We ran r2SCAN on an ultrathin sheet of AlBN₂ and found that its mean in-plane Young's modulus of the sheet is 158.4 N/m.

When Ga2AlAs3 in I-4m2 is calculated with HSE06@PBE, the calculated band gap is 1.32 eV.